With transition-state theory on r²SCAN+rVV10, we obtain for the reaction O-H* + InCp → O-In* + CpH (InCp = (cyclopentadienyl)indium) at a full inhibitor layer of (dimethylamino)trimethylsilane (bound by SiMe3(NMe2) + H* → SiC3H9* + C2H7N; 2.5 per nm²) on a-HfO2 slab with 6.7 surface OH per nm² (1.19 nm² supercell, gas pressure 10 Pa) (remark: not checked against measurements; one patch of a glass that a learned potential made; with estimated vibrations) a log10 of the net turnover frequency in s⁻¹ at 150 °C, neglecting competing reactions of -5.7, a log10 of the net turnover frequency in s⁻¹ at 250 °C, neglecting competing reactions of -4.5 and a log10 of the net turnover frequency in s⁻¹ at 350 °C, neglecting competing reactions of -3.7.